formula & space group & system & theory & remark & result \\
\hline
theta-Al2O3 & C2/m & F on O's site next to interstitial H, charge -1, spin 1/2, on the O site with 3 Al at a mean 1.83 Å, about C1 symmetry, nucleus: O with 4 Al at 1.80 to 1.97 Å, 1.8 Å from the atom with the most spin & DD-PBE0 on HSE06 geometries & this charge is never the stable one & ¹⁷O A_iso -90.0 MHz; ¹⁷O dipolar hyperfine coupling T (A∥ = a_iso + 2T) -6.65 MHz; nuclear quadrupole coupling constant of ¹⁷O 0.38 MHz; spin density integrated over the atom's Voronoi cell 0.056 electrons \\
ferroelectric orthorhombic hafnium(IV) oxide & - & Sc-vacancy pair (Sc_{Hf}–Va_{O}), charge +2, spin 1/2, on the O site with 3 Hf at a mean 2.10 Å, about C1 symmetry, nucleus: O with 3 Hf at 2.10 to 2.14 Å, 2.59 Å from the atom with the most spin & r2SCAN on HSE06 geometries & the electron may be partly the host's own; in a test radical the isotropic part was over 25% off the all-electron value & ¹⁷O A_iso -8.73 MHz; ¹⁷O dipolar hyperfine coupling T (A∥ = a_iso + 2T) -8.34 MHz \\